Calculated properties

Ga4SbAs3 (space group P-43m) | r²SCAN+rVV10 | bulk modulus B: 69 GPa
tetragonal Cs2PbGe (space group P-42c), (102) face | DFT (r2SCAN) (remark: perhaps lowered by a distortion) | surface energy per unit area: 0.2 J/m^2
BeZn8As6 (space group Cmm2) | DFT (r2SCAN) | D_calc: 5.79 g/cm3 | energy relative to the most stable decomposition products: 24 meV/atom | atomization energy per atom: 2.38 eV/atom
tetragonal Li5Sr2Mg2O2F9 (space group P4mm) | DFT (r2SCAN) | calculated min. direct gap: 3.92 eV
TlV3O8 (space group P21/m), temperature: 300, mass of: Tl, mass: 132.9 | Boltzmann equation in r²SCAN+U, with Tl's mass set to 132.9 | average lattice thermal conductivity at 300 K (BTE, r2SCAN+U) with the atomic mass of one element changed: 1.10 W/(m K) | phonon thermal conductivity κph in the best heat-conducting direction at 300 K with the mass of one atomic species altered (Boltzmann transport, r2SCAN with a Hubbard U correction): 1.43 W/(m K) | r2SCAN+U BTE phonon thermal conductivity κph in the direction of poorest heat conduction at 300 K, with one element's atomic mass changed: 0.49 W/(m K) | lattice thermal conductivity anisotropy ratio κ_max/κ_min at 300 K (BTE, r2SCAN+U, one element's mass changed): 2.94 | average κL without isotope scattering at 300 K (r2SCAN+U BTE, one element's mass changed): 1.10 W/(m K) | mean relative phonon linewidth at 300 K (BTE, r2SCAN+U, one element's mass changed): 3.73 %
Cd9Ga4Te11 (space group Pmm2) | r²SCAN+rVV10 with independent particles and HSE06's gap | difference in optical absorption threshold between polarizations: 0.72 eV | ion-clamped dielectric constant within the independent-particle approximation (IPA): 8.97 | theoretical maximum solar cell efficiency for a film 500 nm thick: 16.5 % | absorption coefficient at 589 nm: 8.41 per μm
CaTa2N4 (space group C2/m) | DFT (r2SCAN) | net magnetization: 0.0 μB/atom
orthorhombic CsHgScSe3 (space group Cmcm), gap: HSE06, wavelength: 589, thickness: 500 | r²SCAN with independent particles and HSE06's gap, at 589 nm | index of refraction at λ = 589 nm (if hν is below the direct bandgap): 2.83 | double refraction at 589 nm (if that is longer than the direct-gap wavelength): 0.501